Computed values

compound & space group & method & computed lowest direct bandgap [eV] \\
\hline
orthorhombic Al1 Hg1 N1 O1 & Pmma, orthorhombic & TASK & 3.437 \\